Relaxed structures from a DFT study of AlH2(dmap) adsorbed on Al-terminated NiAl(100)

They can include metastable forms and reference structures, such as a clean host or a free molecule. Learned potentials proposed many of the starting structures, and made any amorphous part.

A slab (Al49C5H14NNi36O), relaxed in rev-vdW-DF2 with the first 48 atoms held:
106
Lattice="10.3862 0 0 -3.9947 9.5872 0 0 0 27.5" pbc="T T F"
Al 1.997 0.4 6
Al 5.992 1.198 6
Al -0.399 1.997 6
Al 3.595 2.796 6
Al 7.59 3.595 6
Al 1.198 4.394 6
Al 5.193 5.193 6
Al -1.198 5.992 6
Al 2.796 6.791 6
Al 6.791 7.59 6
Al 0.399 8.389 6
Al 4.394 9.188 6
Ni 0 0 7.44
Ni 3.995 0.799 7.44
Ni 7.989 1.598 7.44
Ni 1.598 2.397 7.44
Ni 5.593 3.196 7.44
Ni -0.799 3.995 7.44
Ni 3.196 4.794 7.44
Ni 7.19 5.593 7.44
Ni 0.799 6.392 7.44
Ni 4.794 7.19 7.44
Ni -1.598 7.989 7.44
Ni 2.397 8.788 7.44
Al 1.997 0.4 8.881
Al 5.992 1.198 8.881
Al -0.399 1.997 8.881
Al 3.595 2.796 8.881
Al 7.59 3.595 8.881
Al 1.198 4.394 8.881
Al 5.193 5.193 8.881
Al -1.198 5.992 8.881
Al 2.796 6.791 8.881
Al 6.791 7.59 8.881
Al 0.399 8.389 8.881
Al 4.394 9.188 8.881
Ni 0 0 10.321
Ni 3.995 0.799 10.321
Ni 7.989 1.598 10.321
Ni 1.598 2.397 10.321
Ni 5.593 3.196 10.321
Ni -0.799 3.995 10.321
Ni 3.196 4.794 10.321
Ni 7.19 5.593 10.321
Ni 0.799 6.392 10.321
Ni 4.794 7.19 10.321
Ni -1.598 7.989 10.321
Ni 2.397 8.788 10.321
Al 2.007 0.41 11.739
Al -0.391 2.01 11.736
Al 4.391 9.166 11.748
Al 5.992 1.212 11.77
Al 3.602 2.811 11.775
Al 7.571 3.601 11.771
Al 1.216 4.402 11.798
Al 5.191 5.186 11.788
Al -1.213 5.991 11.761
Al 2.802 6.776 11.773
Al 6.777 7.57 11.758
Al 0.403 8.391 11.757
Ni 0.003 0.015 13.124
Ni 4 0.785 13.227
Ni 8.034 1.57 13.162
Ni 1.607 2.399 13.214
Ni -0.825 3.995 13.179
Ni 0.79 6.402 13.221
Ni -1.621 8.005 13.154
Ni 2.397 8.812 13.219
Ni 5.577 3.203 13.315
Ni 7.197 5.593 13.318
Ni 4.788 7.163 13.279
Ni 3.218 4.787 13.402
Al 1.955 0.378 14.584
Al 6.048 1.175 14.629
Al -0.382 1.973 14.594
Al 3.581 2.683 14.622
Al 7.641 3.529 14.603
Al -1.195 6.037 14.618
Al 2.743 6.885 14.596
Al 6.801 7.665 14.598
Al 0.35 8.408 14.609
Al 4.439 9.204 14.595
Al 1.031 4.364 14.696
Al 5.276 5.217 14.678
H 3.423 2.944 16.293
Al 2.931 4.735 16.298
H 2.745 6.592 16.257
O 4.785 5.089 16.477
H 7.244 6.004 17.313
C 5.168 5.598 17.765
H 4.908 6.676 17.799
H 6.936 4.361 17.933
C 6.649 5.42 18.03
N 2.893 4.795 18.371
H 1.191 6.049 18.396
H 2.681 2.692 18.52
H 1.154 3.61 18.536
H 2.742 6.911 18.516
H 4.681 3.757 18.744
C 4.33 4.8 18.769
C 2.196 6.018 18.841
C 2.191 3.599 18.898
H 6.897 5.77 19.045
H 4.445 5.19 19.796
H 2.12 6.003 19.942
H 2.204 3.603 20.001

A slab (Al49C5H14NNi36O), relaxed in rev-vdW-DF2 with the first 48 atoms held:
106
Lattice="10.3862 0 0 -3.9947 9.5872 0 0 0 27.5" pbc="T T F"
Al 1.997 0.4 6
Al 5.992 1.198 6
Al -0.399 1.997 6
Al 3.595 2.796 6
Al 7.59 3.595 6
Al 1.198 4.394 6
Al 5.193 5.193 6
Al -1.198 5.992 6
Al 2.796 6.791 6
Al 6.791 7.59 6
Al 0.399 8.389 6
Al 4.394 9.188 6
Ni 0 0 7.44
Ni 3.995 0.799 7.44
Ni 7.989 1.598 7.44
Ni 1.598 2.397 7.44
Ni 5.593 3.196 7.44
Ni -0.799 3.995 7.44
Ni 3.196 4.794 7.44
Ni 7.19 5.593 7.44
Ni 0.799 6.392 7.44
Ni 4.794 7.19 7.44
Ni -1.598 7.989 7.44
Ni 2.397 8.788 7.44
Al 1.997 0.4 8.881
Al 5.992 1.198 8.881
Al -0.399 1.997 8.881
Al 3.595 2.796 8.881
Al 7.59 3.595 8.881
Al 1.198 4.394 8.881
Al 5.193 5.193 8.881
Al -1.198 5.992 8.881
Al 2.796 6.791 8.881
Al 6.791 7.59 8.881
Al 0.399 8.389 8.881
Al 4.394 9.188 8.881
Ni 0 0 10.321
Ni 3.995 0.799 10.321
Ni 7.989 1.598 10.321
Ni 1.598 2.397 10.321
Ni 5.593 3.196 10.321
Ni -0.799 3.995 10.321
Ni 3.196 4.794 10.321
Ni 7.19 5.593 10.321
Ni 0.799 6.392 10.321
Ni 4.794 7.19 10.321
Ni -1.598 7.989 10.321
Ni 2.397 8.788 10.321
Al 2.007 0.408 11.74
Al -0.392 2.01 11.735
Al 4.391 9.167 11.75
Al 5.995 1.207 11.767
Al 3.601 2.812 11.771
Al 7.575 3.601 11.773
Al 1.213 4.405 11.799
Al 5.191 5.187 11.783
Al -1.209 5.99 11.764
Al 2.799 6.779 11.775
Al 6.778 7.572 11.755
Al 0.405 8.387 11.759
Ni 0.002 0.018 13.125
Ni 4.005 0.784 13.221
Ni 8.032 1.575 13.164
Ni 1.602 2.401 13.209
Ni -0.821 3.993 13.186
Ni 0.789 6.4 13.242
Ni -1.616 8 13.159
Ni 2.397 8.81 13.223
Ni 5.587 3.191 13.296
Ni 7.201 5.592 13.305
Ni 4.785 7.162 13.284
Ni 3.206 4.803 13.39
Al 1.959 0.382 14.581
Al 6.048 1.177 14.63
Al -0.382 1.972 14.596
Al 3.58 2.694 14.598
Al 7.641 3.534 14.62
Al 5.273 5.197 14.648
Al -1.202 6.026 14.631
Al 2.746 6.889 14.616
Al 6.802 7.66 14.581
Al 0.349 8.413 14.612
Al 4.439 9.206 14.593
Al 1.044 4.359 14.709
H 3.456 2.94 16.261
Al 2.952 4.742 16.317
H 2.713 6.583 16.288
O 4.8 5.133 16.452
H 6.273 4.012 17.369
H 6.988 6.333 17.514
C 5.511 4.769 17.645
C 6.23 5.976 18.228
H 2.299 2.578 18.332
H 4.5 2.992 18.354
N 3.098 4.538 18.367
H 5.548 6.812 18.437
C 4.5 4.067 18.583
H 3.489 6.612 18.614
H 1.115 3.869 18.652
H 1.793 6.131 18.83
C 2.136 3.524 18.864
C 2.833 5.839 19.027
H 6.747 5.694 19.159
H 4.782 4.199 19.642
H 2.264 3.373 19.949
H 2.994 5.753 20.116

A slab (Al49C5H14NNi36O), relaxed in rev-vdW-DF2 with the first 48 atoms held:
106
Lattice="10.3862 0 0 -3.9947 9.5872 0 0 0 27.5" pbc="T T F"
Al 1.997 0.4 6
Al 5.992 1.198 6
Al -0.399 1.997 6
Al 3.595 2.796 6
Al 7.59 3.595 6
Al 1.198 4.394 6
Al 5.193 5.193 6
Al -1.198 5.992 6
Al 2.796 6.791 6
Al 6.791 7.59 6
Al 0.399 8.389 6
Al 4.394 9.188 6
Ni 0 0 7.44
Ni 3.995 0.799 7.44
Ni 7.989 1.598 7.44
Ni 1.598 2.397 7.44
Ni 5.593 3.196 7.44
Ni -0.799 3.995 7.44
Ni 3.196 4.794 7.44
Ni 7.19 5.593 7.44
Ni 0.799 6.392 7.44
Ni 4.794 7.19 7.44
Ni -1.598 7.989 7.44
Ni 2.397 8.788 7.44
Al 1.997 0.4 8.881
Al 5.992 1.198 8.881
Al -0.399 1.997 8.881
Al 3.595 2.796 8.881
Al 7.59 3.595 8.881
Al 1.198 4.394 8.881
Al 5.193 5.193 8.881
Al -1.198 5.992 8.881
Al 2.796 6.791 8.881
Al 6.791 7.59 8.881
Al 0.399 8.389 8.881
Al 4.394 9.188 8.881
Ni 0 0 10.321
Ni 3.995 0.799 10.321
Ni 7.989 1.598 10.321
Ni 1.598 2.397 10.321
Ni 5.593 3.196 10.321
Ni -0.799 3.995 10.321
Ni 3.196 4.794 10.321
Ni 7.19 5.593 10.321
Ni 0.799 6.392 10.321
Ni 4.794 7.19 10.321
Ni -1.598 7.989 10.321
Ni 2.397 8.788 10.321
Al 7.588 3.574 11.749
Al 1.208 4.406 11.742
Al -1.187 6.005 11.738
Al 1.984 0.399 11.762
Al 5.994 1.183 11.772
Al -0.414 1.979 11.758
Al 3.598 2.797 11.758
Al 5.195 5.204 11.768
Al 2.803 6.804 11.773
Al 6.776 7.595 11.769
Al 0.415 8.397 11.798
Al 4.391 9.181 11.783
Ni -0.795 4.009 13.132
Ni 3.976 0.806 13.23
Ni 1.573 2.411 13.157
Ni 5.593 3.217 13.215
Ni 3.205 4.781 13.228
Ni 7.238 5.566 13.162
Ni 0.812 6.4 13.221
Ni -1.618 7.992 13.186
Ni 0.007 0 13.304
Ni 7.981 1.572 13.277
Ni 4.785 7.188 13.305
Ni 2.411 8.782 13.389
Al 1.99 0.442 14.631
Al 5.935 1.289 14.592
Al -0.389 2.065 14.603
Al 3.545 2.816 14.608
Al 7.633 3.611 14.596
Al 1.16 4.375 14.582
Al 5.253 5.166 14.63
Al -1.179 5.97 14.593
Al 2.79 6.685 14.622
Al 6.842 7.525 14.598
Al 4.471 9.2 14.648
Al 0.242 8.361 14.711
H 5.921 1.017 16.256
H 2.635 6.956 16.294
Al 2.152 8.746 16.318
O 4.008 9.097 16.454
H 8.905 1.143 17.342
H 6.493 8.885 17.506
C 8.512 0.148 17.635
C 5.662 8.927 18.227
H 4.696 0.897 18.33
H 6.884 1.387 18.344
N 2.211 9.001 18.367
H 5.369 7.895 18.463
C 7.308 0.4 18.575
H 3.391 7.251 18.614
H 0.127 8.831 18.663
H 1.644 7.022 18.841
C 0.928 9.554 18.866
C 2.485 7.703 19.031
H 6.03 9.414 19.144
H 7.623 0.394 19.634
H 4.986 0.163 19.95
H 2.605 7.85 20.118
